Simulation summary

formula	space group	system	functional	result
bismuth indium tantalum oxide Bi$_{3}$InTa$_{4}$O$_{16}$	#1	(10$\bar{1}$) face	r2SCAN meta-GGA	surface energy 0.90 J/m2
aluminum tin oxide AlSn$_{7}$O$_{16}$	#71	(010) face	r2SCAN meta-GGA	work function 7.57 eV